Sb2Se3, sheet, +1% biaxial strain in its plane by HSE → calculated E$_g$^dir 1.304 eV
tetragonal perovskite BTO, under biaxial strain of +1.6% in the (100) plane by r2SCAN+D3(BJ) → minimum optical phonon frequency ω$_{min}$ at the Γ point (imaginary modes negative) -199.7 cm⁻¹
orthorhombic Hf$_4$Zr$_3$Sn (space group #25), -1% uniaxial strain parallel to [010] by MACE-MPA-0 (machine-learned potential) → energy difference ΔE with respect to the unstrained lattice 0.939 meV atom⁻¹, uniaxial stress σ (positive in tension) -1.339 GPa
WO3 (space group Pm-3m), +0.75% biaxial strain in the (110) plane by rVV10 (remark: without LO-TO splitting) → maximum zone-center phonon frequency (no LO-TO splitting) 576 cm⁻¹